{"formula": "ordered LiIn0.5Ga0.5S2", "sg": "#82", "xc": "PBEsol", "reciprocal of the direction-averaged inverse hole effective mass [m₀]": 0.638, "modulus of rigidity (Hill average) [GPa]": 18.66, "aggregate Young's modulus Y (VRH) [GPa]": 48.89, "C11 [GPa]": 56.84, "C12 [GPa]": 30.80}
{"formula": "aluminum vanadate", "sg": "#63", "xc": "GAM", "reciprocal of the direction-averaged inverse hole effective mass [m₀]": 1.956}
{"formula": "ordered BeCd2Se0.5Te2.5", "sg": "#156", "xc": "PBEsol", "reciprocal of the direction-averaged inverse hole effective mass [m₀]": 0.232}
{"formula": "GaAlTe3", "sg": "#9", "xc": "r²SCAN", "reciprocal of the direction-averaged inverse hole effective mass [m₀]": 0.682, "modulus of rigidity (Hill average) [GPa]": 16.78, "aggregate Young's modulus Y (VRH) [GPa]": 41.33, "maximum zone-centre phonon frequency ω_max of the modelled cell [cm-1]": 338.2, "energy relative to the composition-weighted average of Al2Te3 and Ga2Te3 in their Imm2 forms [meV atom⁻¹]": 1.741, "VRH Poisson's ratio": 0.231}
{"formula": "HfZnN2", "sg": "#166", "xc": "GLLB-SC", "reciprocal of the direction-averaged inverse hole effective mass [m₀]": 0.640}
{"formula": "CdLiAgSiS4", "sg": "#82", "xc": "r²SCAN", "reciprocal of the direction-averaged inverse hole effective mass [m₀]": 1.137}
{"formula": "Pt2ZrS5Se", "sg": "#8", "xc": "r²SCAN", "reciprocal of the direction-averaged inverse hole effective mass [m₀]": 0.368}
{"formula": "Li2CsP", "sg": "#166", "xc": "PBEsol", "reciprocal of the direction-averaged inverse hole effective mass [m₀]": 0.446, "modulus of rigidity (Hill average) [GPa]": 14.77, "aggregate Young's modulus Y (VRH) [GPa]": 36.36, "C11 [GPa]": 71.57, "C12 [GPa]": 11.19}